Calculated properties

| Formula | Space group | Method | Remark | Result |
|---|---|---|---|---|
| Y3Al3Cr2O12 | Ia-3d | r²SCAN+U | - | E_above_hull 0.0 meV atom⁻¹; mass density 4.78 g/cm³ |
| PdTeCl2 | P-1 | r²SCAN+rVV10 | - | n(Cl 3p) per atom summed over filled states 5.4; mean energy of the filled chlorine 3p states measured from the valence band edge -2.77 eV |
| SrBiPuO6 | P-31c | r²SCAN | - | me* (DOS) 19 m0; effective density of states for electrons at T = 300 K 2.1e+21 cm^-3; gap to the next-higher conduction band in the same spin channel 0.00 eV; hole effective mass mh* 4.8 m0; valence-band density-of-states effective mass 8.1 m0; effective DOS Nv (T = 300 K) 5.8e+20 cm^-3 |
| MgRuSi | I4mm | r²SCAN | - | absorption cross section per unit volume of a small sphere in water from 400 to 700 nm 8.5 μm²/μm³; absorption cross section per unit volume of a small sphere in water from 700 to 1350 nm 1.5 μm²/μm³ |
| BaMg3Ga | P21/m | r²SCAN | - | elastic tensor component C44 32.9 GPa; elastic tensor component C55 11.1 GPa; elastic tensor component C66 25.7 GPa; elastic tensor component C15 -0.9 GPa; elastic tensor component C25 0.9 GPa; elastic tensor component C35 -10.0 GPa |
| Cu2GaRuO4 | P-3m1 | r²SCAN | - | absolute value of eQV_zz/h at the gallium nucleus 16.3 MHz; highest Ga NQR frequency 8.76 MHz; principal EFG component Vzz at the Ru site 11.5 ×10²¹ V/m²; asymmetry parameter of the electric field gradient at Ru 0.04; absolute value of eQV_zz/h at the ruthenium nucleus 127 MHz; highest Ru NQR frequency 38.2 MHz |
| CaPd2Bi | Fm-3m | r²SCAN | - | G 23.4 GPa; modulus of elasticity 64.2 GPa; Poisson ratio (ν) 0.37; mass density 9.43 g/cm³; bulk modulus B 84.7 GPa; Ranganathan–Ostoja-Starzewski anisotropy index 0.78 |
| BiN2F5 | Immm | r²SCAN+rVV10 | - | principal EFG component Vzz at the Bi site 70.1 ×10²¹ V/m²; asymmetry parameter of the electric field gradient at Bi 0.03; absolute value of eQV_zz/h at the bismuth nucleus 715 MHz; highest Bi NQR frequency 119 MHz; principal EFG component Vzz at the N site -11.4 ×10²¹ V/m²; asymmetry parameter of the electric field gradient at N 0.01 |
| Co6ZnGa5 | Cmmm | r²SCAN | - | bare plasma frequency ωpl 4.06 eV; RMS Fermi velocity 5.48 ×10⁵ m/s; ρ0 × λ 17.0 ×10⁻¹⁶ Ω m²; plasma frequency along the direction where it is lowest 3.83 eV; maximum plasma frequency 4.22 eV; product of resistivity and electron mean free path along the most favourable axis 15.5 ×10⁻¹⁶ Ω m² |
| Ba3FeO5 | Pnma | r²SCAN+U | - | elastic tensor component C11 95.8 GPa; elastic tensor component C12 54.1 GPa; elastic tensor component C13 38.8 GPa; elastic tensor component C22 133 GPa; elastic tensor component C23 44.0 GPa; elastic tensor component C33 103 GPa |
| MgB12H12 | Cc | r²SCAN+rVV10 shifted to the HSE06 gap | - | n (λ = 589 nm, E nearly ⊥ ab) 1.89; principal refractive index at 589 nm (3° from a) 1.93; refractive index n along [010] at λ = 589 nm 1.94 |
| YGa2BO6 | C2/c | r²SCAN | - | formation energy from the elements -2.6 eV/atom |
| MgPdAl2 | Cmcm | r²SCAN | - | absolute value of eQV_zz/h at the palladium nucleus 69.7 MHz; highest Pd NQR frequency 20.9 MHz; principal EFG component Vzz at the Al site 1.17 ×10²¹ V/m²; asymmetry parameter of the electric field gradient at Al 0.46; absolute value of eQV_zz/h at the aluminum nucleus 4.13 MHz; highest Al NQR frequency 1.19 MHz |
| P4N4F8 | P21/c | r²SCAN+rVV10 | - | electron m* at 5° relative to the a axis 0.55 m0; electron mass parallel to the b-axis 0.61 m0; effective mass of electrons at an angle of 5° to the normal of the ab plane 0.63 m0 |
| Sr3AtO7 | Cm | r²SCAN | - | n(At 6p) per atom summed over filled states 1.5; mean energy of the filled astatine 6p states measured from the valence band edge -5.06 eV; n(O 2p) per atom summed over filled states 5.0; mean energy of the filled oxygen 2p states measured from the valence band edge -1.63 eV |
| C5H11Cl3GaN | P-1 | r²SCAN+rVV10 | - | average net Bader charge per N atom -1.16 e; average net Bader charge per H atom 0.07 e; average net Bader charge per Ga atom 1.66 e; average net Bader charge per C atom 0.12 e; average net Bader charge per Cl atom -0.61 e |
| Fe2Pd8Ag | C2/m | r²SCAN | - | magnetisation μ0M 0.65 T; electron spin polarisation at εF -65 % |
| NaPtIO6 | P-31c | r²SCAN | - | minimum I–O interatomic distance 1.91 angstrom; minimum Pt–O interatomic distance 2.01 angstrom; minimum Na–O interatomic distance 2.40 angstrom |
| Ir2Ga | C2/m | r²SCAN | - | bare plasma frequency ωpl 4.89 eV; RMS Fermi velocity 4.80 ×10⁵ m/s; ρ0 × λ 10.9 ×10⁻¹⁶ Ω m²; plasma frequency along the direction where it is lowest 3.79 eV; maximum plasma frequency 5.76 eV; product of resistivity and electron mean free path along the most favourable axis 8.50 ×10⁻¹⁶ Ω m² |
| Ba2SrCrN4 | Pmmn | r²SCAN | elastically unstable | elastic tensor component C11 114 GPa; elastic tensor component C12 54.6 GPa; elastic tensor component C13 21.9 GPa; elastic tensor component C22 144 GPa; elastic tensor component C23 69.8 GPa; elastic tensor component C33 117 GPa |
| Sr2NiCuN | P4/mmm | r²SCAN | - | average net Bader charge per Sr atom 1.32 e; average net Bader charge per Ni atom -0.06 e; average net Bader charge per Cu atom -1.07 e; average net Bader charge per N atom -1.50 e |
| Rb3OBr | Pnma | r²SCAN+rVV10 | - | me* (DOS) 0.37 m0; effective density of states for electrons at T = 300 K 5.6e+18 cm^-3; splitting between the lowest and second-lowest conduction bands 0.63 eV; hole effective mass mh* 10 m0; valence-band density-of-states effective mass 16 m0; effective DOS Nv (T = 300 K) 1.6e+21 cm^-3 |
| NbV2Pd8 | C2/m | r²SCAN | - | calculated VBM–CBM gap 0.0 eV |
| CrFeRuSi | F-43m | r²SCAN | - | minimum Cr–Fe interatomic distance 2.48 angstrom; minimum Cr–Ru interatomic distance 2.48 angstrom; minimum Fe–Si interatomic distance 2.48 angstrom |